Simulation summary

The reaction N-H* + Si2Cl6 → N-Si(SiCl3)Cl2* + HCl (first ligand exchange; SiCl3 = trichlorosilyl) on NH2-functionalized α-cristobalite SiO2(101) with 4.9 groups/nm² (1.63 nm² cell) was studied in r²SCAN+rVV10 (remark: not checked against measurements; the surface is metastable, as it has a lower form), where its pre-reaction adsorption energy, negative when bound equals -0.92 eV, its E(separated products) − E(separated reactants) equals -0.24 eV, its energy of the separated products relative to the separated reactants, at the best site found equals -0.34 eV, its energy of the adsorbed products relative to the separated reactants, before desorption equals -0.78 eV and its energy cost of desorbing the gaseous product from the surface equals 0.55 eV.
The reaction In(CH3)3(g) → In(CH3)2* + CH3* (dissociative adsorption; In(CH3)2 goes to the N atom and CH3 to the Al atom) at two bonded surface atoms (bare Al and bare N) on bare AlN(11-20) (1.07 nm² cell) was studied in rev-vdW-DF2//r²SCAN+rVV10 (remark: not checked against measurements), where its pre-reaction adsorption energy, negative when bound equals -1.94 eV.
Within ωB97M-V//r²SCAN+rVV10 with a CCSD(T) cluster correction, the reaction GeH4(g) + Cl* → GeH3* + HCl(g) (exchange with a surface group; the two bonds swap partners) at a surface Si atom that is rebonded to a step on Cl-terminated Si(001)-(2×1) with rebonded SB steps (4.73 nm² cell) (remark: not checked against measurements) is found to have a pre-reaction adsorption energy, negative when bound of -0.31 eV, an E(separated products) − E(separated reactants) of 0.38 eV, an energy of the adsorbed products relative to the separated reactants, before desorption of 0.32 eV and an energy cost of desorbing the gaseous product from the surface of 0.06 eV.
Within ωB97M-V//r²SCAN+rVV10, the reaction N-HfCl3* + N2H4 → N-HfCl2(NHNH2)* + HCl (co-reactant's ligand exchange; following N-H* + HfCl4 → N-HfCl3* + HCl; the grafted Hf is bonded to one N and three NH2 of the surface) on β-Si3N4(0001) with 6.0 NH2 and 6.0 NH per nm² (1.50 nm² cell) (remark: not checked against measurements) is found to have a pre-reaction adsorption energy, negative when bound of -0.70 eV, an E(separated products) − E(separated reactants) of 0.98 eV, an energy of the separated products relative to the separated reactants, at the best site found of 0.86 eV, an energy of the adsorbed products relative to the separated reactants, before desorption of 0.42 eV and an energy cost of desorbing the gaseous product from the surface of 0.56 eV.
The reaction O-H* + MoF6 → O-MoF5* + HF (first ligand exchange) on hydroxylated α-Al2O3(0001) with 15.3 bridging OH/nm² (1.37 nm² cell) was studied in HSE06-D3(BJ)//r²SCAN+rVV10 (remark: not checked against measurements), where its pre-reaction adsorption energy, negative when bound equals -0.72 eV, its E(separated products) − E(separated reactants) equals -0.99 eV, its energy of the adsorbed products relative to the separated reactants, before desorption equals -1.63 eV and its energy cost of desorbing the gaseous product from the surface equals 0.64 eV.
Within HSE06-D3(BJ)//r²SCAN+rVV10, the reaction BH3(g) → BH2* + H* (dissociative adsorption; BH2 goes to the Ge atom and H to the Sn atom) at neighbouring atoms of two dimers in one row (bare Ge and bare Sn) on adsorbate-free Ge(001)-(2×1) (2.56 nm² cell) (remark: not checked against measurements) is found to have a pre-reaction adsorption energy, negative when bound of -1.45 eV, an E(product) − E(separated reactants) of -0.70 eV and a reaction energy at the most stable site found, from separated reactants to product of -1.23 eV.
The ligand transfer F* + Al(CH3)3 → CH3* + AlF(CH3)2, which hands CH3 to a top Ga atom (originally bonded to 3 F and 2 O; already with 2 CH3 in place of as many F; already 2.8 Å from its original site) on fluorine-passivated β-Ga2O3(010) with 11.6 fluorine atoms per nm² (1.37 nm² cell) was studied in HSE06-D3(BJ)//r²SCAN+rVV10 (remark: not checked against measurements; the surface is metastable, as it has a lower form), where its binding energy of the reactant on the surface before reaction (negative if bound) equals -1.38 eV.
Within HSE06-D3(BJ)//r²SCAN+rVV10, the reaction B2H6(g) → BH3* + BH3(g) (dissociative adsorption; one BH3 stays on the Ge atom) at the two atoms of one dimer (bare Ge and bare Si) on H-terminated Ge(001)-(2×1) except at the reaction site (2.56 nm² cell) (remark: not checked against measurements) is found to have a pre-reaction adsorption energy, negative when bound of -0.36 eV and an E(separated products) − E(separated reactants) of 0.28 eV.
Within HSE06-D3(BJ)//r²SCAN+rVV10, the reaction Si2H6(g) → SiH3* + SiH3* (dissociative adsorption) at the two atoms of one dimer (bare Si and bare Si) on otherwise H-covered Si0.75Ge0.25(001)-2×1 (2.41 nm² cell) (remark: not checked against measurements; one random arrangement of the alloy) is found to have a pre-reaction adsorption energy, negative when bound of -0.63 eV and an E(product) − E(separated reactants) of -2.87 eV.
Within ωB97M-V//r²SCAN+rVV10, the ligand transfer F* + TiCl4 → Cl* + TiFCl3, which hands Cl to the added Zr atom (originally bonded to 6 F) on β-ZrF4(100) with one extra ZrF4 unit (1.54 nm² cell) (remark: not checked against measurements) is found to have a binding energy of the reactant on the surface before reaction (negative if bound) of -1.15 eV, an energy of reaction between the separated reactants and the separated products of 0.05 eV, a ΔE from separated reactants to adsorbed products, prior to desorption of -0.96 eV and a desorption energy of the gaseous reaction product of 1.01 eV.
The reaction O-H* + AlEt3 → O-AlEt2* + C2H6 (first ligand exchange) on amorphous HfO2 with 6.7 OH per nm² (1.19 nm² cell) was studied in RPBE//r²SCAN+rVV10 (remark: not checked against measurements; one patch of a glass that a learned potential made), where its pre-reaction adsorption energy, negative when bound equals -0.26 eV, its E(separated products) − E(separated reactants) equals -2.17 eV, its energy of the separated products relative to the separated reactants, at the best site found equals -2.36 eV, its energy of the adsorbed products relative to the separated reactants, before desorption equals -2.01 eV and its energy cost of desorbing the gaseous product from the surface equals -0.16 eV.
Within RPBE//r²SCAN+rVV10, the etch step *ZnBr + HBr(g) → *ZnBr-Br + H (on 1 O) (HBr splitting its H-Br bond; once the site has reacted with 1 HBr) on amorphous-phase InGaZnO4 with a clean, unfunctionalized surface (at a site with one Zn that starts bonded to O at 1.95, O at 2.03, O at 2.04 and Br at 2.41 Å, 1.16 nm² cell) (remark: not checked against measurements; one patch of a glass that a learned potential made) is found to have an initial-state adsorption energy Ead (negative for binding) of 0.17 eV and an energy change on forming the product from the separated reactants of -0.38 eV.
The reaction OH* + aniline → NHPh* + H2O (surface group's replacement) on hydroxylated MgO(111) whose bridging OH density is 13.1 nm⁻² (0.91 nm² cell) was studied in HSE06-D3(BJ)//r²SCAN+rVV10 (remark: not checked against measurements), where its pre-reaction adsorption energy, negative when bound equals -0.72 eV.
The etch step CH3Cl(g) → CH3 (on 1 Pt) + Cl (on 3 Pt) (CH3Cl breaking its C-Cl bond) on bare Pt(111) (1.07 nm² cell) was studied in rev-vdW-DF2//r²SCAN+rVV10 (remark: not checked against measurements; its electronic state is in doubt), where its binding energy of the reactant on the surface before reaction (negative if bound) equals -0.47 eV and its energy of the product relative to the separated reactants equals -1.15 eV.
Within HSE06-D3(BJ)//r²SCAN+rVV10 with a CCSD(T) cluster correction, the etch step (*C)3SiH + HF(g) → (*C)3SiF + H2(g) (HF replacing H) on 4H-SiC(0001) with a single hydrogen atom chemisorbed on each first-layer Si atom (0.98 nm² cell) (remark: not checked against measurements; on the hexagonally stacked one of this polytype's two terraces) is found to have an initial-state adsorption energy Ead (negative for binding) of -0.08 eV, a net energy change from isolated reactants to isolated products of -1.27 eV, a reaction energy before product desorption (relative to isolated reactants) of -1.32 eV and an energy required to desorb the volatile reaction product of 0.04 eV.
Within HSE06-D3(BJ)//r²SCAN+rVV10, the reaction SiH4(g) → SiH3* + H* (dissociative adsorption; SiH3 goes to the P atom and H to the In atom) at two top atoms that surface each other across a trough (bare In and bare P) on clean InP(110) (1.47 nm² cell) (remark: not checked against measurements) is found to have a reactant Ead (negative for exothermic adsorption) of -0.45 eV and an E(product) − E(separated reactants) of -0.48 eV.
Within r²SCAN+rVV10, the reaction Ge2H6(g) → GeH3* + GeH3* (dissociative adsorption; the two halves go to facing atoms of two dimer rows) at whichever two nearby dimer atoms give the lowest path (bare Ge and bare Ge) on clean Ge(001)-2×1 with −3.0% in-plane biaxial strain (2.41 nm² cell) (remark: not checked against measurements) is found to have a pre-reaction adsorption energy, negative when bound of -0.61 eV and an E(product) − E(separated reactants) of -1.48 eV.
The ligand transfer F* + SiCl4 → Cl* + SiFCl3, which hands Cl to a top Zn atom (originally bonded to 5 F) on ZnF2(110) (1.65 nm² cell) was studied in r²SCAN+rVV10 (remark: not checked against measurements), where its binding energy of the reactant on the surface before reaction (negative if bound) equals -0.83 eV, its energy of reaction between the separated reactants and the separated products equals -0.80 eV, its ΔE from separated reactants to adsorbed products, prior to desorption equals -1.07 eV and its desorption energy of the gaseous reaction product equals 0.27 eV.
The etch step SF4(g) → F (on 1 Ti) + SF3 (on 1 O) (SF4 breaking its S-F bond) on bare anatase TiO2(101) slab (1.16 nm² cell) was studied in r²SCAN+rVV10 (remark: not checked against measurements), where its initial-state adsorption energy Ead (negative for binding) equals -1.14 eV and its energy change on forming the product from the separated reactants equals -1.10 eV.